1. MoC (Cmcm): DFT (r2SCAN) lattice constant a 3.025 Å, lattice constant b 9.969 Å, lattice constant c 2.986 Å, density 7.965 g/cm³, mean distance to the nearest neighbour 2.130 Å, shortest distance from Mo to its first shell of neighbours 2.130 Å; vs observed: MoC (phase not stated): density = 8.5 g/cm³ (pycnometry)
2. trigonal CoPdAu₂In (P3m1, #156): DFT (r2SCAN) (remark: not the ground state) lattice constant a 4.310 Å, lattice constant c 5.663 Å, density 12.29 g/cm³, mean distance to the nearest neighbour 2.677 Å
3. trigonal ScAlN₂ (P3m1, #156): DFT (r2SCAN) lattice constant a 3.323 Å, lattice constant c 5.184 Å, density 3.347 g/cm³, mean distance to the nearest neighbour 1.939 Å, shortest distance from Sc to its first shell of neighbours 2.026 Å, longest distance from Sc to its first shell of neighbours 2.163 Å
4. KGaSe2 (I-42d): DFT (r2SCAN) lattice constant a 7.273 Å, lattice constant c 8.732 Å, density 3.836 g/cm³, mean distance to the nearest neighbour 2.628 Å, mean distance from Ga to its 4 nearest neighbours 2.416 Å
5. tetragonal RbLiWO₄ (I4̄, #82): hybrid DFT (HSE06) lattice constant a 5.793 Å, lattice constant c 8.021 Å, density 4.198 g/cm³, mean distance to the nearest neighbour 1.967 Å, shortest distance from Rb to its first shell of neighbours 2.988 Å, longest distance from Rb to its first shell of neighbours 3.523 Å
6. ScInAl2N4 (C2/m), at 4 GPa: DFT (r2SCAN) lattice constant a 10.16 Å, lattice constant b 3.046 Å, lattice constant c 5.230 Å, density 5.617 g/cm³, mean distance to the nearest neighbour 2.098 Å, shortest distance from N to its first shell of neighbours 2.051 Å
7. trigonal SnPbGe₂Te₆ (P312, #149), +1% biaxial strain in the (0001) plane: r²SCAN+rVV10 lattice constant a 7.304 Å, lattice constant c 7.345 Å, density 6.053 g/cm³, mean distance to the nearest neighbour 2.665 Å, shortest distance from Te to its first shell of neighbours 2.589 Å, longest distance from Te to its first shell of neighbours 2.589 Å
8. BaPtIn3 (I4mm): DFT (r2SCAN) lattice constant a 4.820 Å, lattice constant c 11.64 Å, density 8.311 g/cm³, mean distance to the nearest neighbour 2.878 Å